DFT results

Q: What does r2SCAN meta-GGA give for Sn substituting for In (site 2 of 5) in Sr2MgIn7 (space group P-4m2) (1 in 28)?
A: The substitutional energy is 0.37 eV.

Q: What does MS0 give for Y5InAl4 (space group P4/mmm)?
A: The average DOS within approximately ±0.4 eV of the Fermi level is 0.401 states/eV per atom.

Task: estimate the DFT-LDA result for CuAsSe2(100) (space group Pna21) (3.8 Å slab).
Answer: electron affinity (EA) 4.60 eV

Q: What does DFT (PBEsol) give for Heusler AlPd2Sc(110) (space group Fm-3m) (8.9 Å slab)?
A: The surface energy is 1.43 J/m2.

Task: estimate the DFT (PBEsol) result for a neutral Bi monovacancy in Bi2CaO6 (space group P42/mnm) (supercell size: 36 atoms, reference: pure elements) (remark: doubtful: the cell isn't fully relaxed).
Answer: energy of formation 10.44 eV

Task: estimate the PET-MAD-S 1.6+D3(BJ) (machine-learned potential) result for Bi2MgF12 (space group P-1).
Answer: lowest Γ-point phonon frequency excluding acoustic modes (imaginary reported as negative) 64.97 1/cm

Q: What does r2SCAN+rVV10 give for Ag substituting for Cu in GeCu2O4 (space group C2/c) (1 in 8)?
A: The theoretical widest DOS gap near the Fermi level E_F is 0.855 eV and the theoretical HOMO-LUMO gap is 0.855 eV.

Task: estimate the TASK result for ScIrGa (space group P-62m).
Answer: average DOS within approximately ±0.2 eV of the Fermi level 0.569 states/eV per atom

Task: estimate the vdW-DF2 result for Sn3Co2RuSc3 (space group P-62m).
Answer: net magnetic moment μ 0.04 μ_B/atom

Q: What does DFT (PBEsol) give for ordered In0.5Al0.5P0.5Sb0.5 (space group P3m1) (remark: without LO-TO splitting)?
A: The ω_max(Γ) is 404 1/cm.

Task: estimate the r2SCAN meta-GGA result for ordered Si0.5Ge0.5C (space group Cm).
Answer: reciprocal of the direction-averaged inverse hole effective mass 0.549 m₀ and enthalpy of mixing ΔH_mix from the P63mc end members SiC and GeC 6.707 meV atom⁻¹

Q: What does DFT-LDA give for Cu2SiS3(100) (space group Cmc21) (5.4 Å slab) (remark: doubtful: it includes the strain energy of another functional's geometry)?
A: The surface energy is 0.42 J/m2.